When a surface Si atom (bonded to 3 Co and 3 Si, and to Cl of the adsorbate; level with the adsorbate-free surface's top heavy atom; one of 2 alike) beside reacted BCl3 (split into BCl2 (on Co and Si) and Cl (on Co and Si)) on CoSi2(111) without adsorbates, its outer trilayer consisting of one Co plane between two Si planes (coverage 0.91 per nm²) is calculated with r2SCAN+rVV10 (remark: other products may be lower), the shortest Si-Co bond distance is 2.24 Å, the d_max(Si–Co) is 2.30 Å, the minimum bond distance r_min(Si–Si) is 2.57 Å, the largest bond length d(Si–Si) is 2.60 Å and the length of the Si-Cl bond to the adsorbed species is 2.43 Å.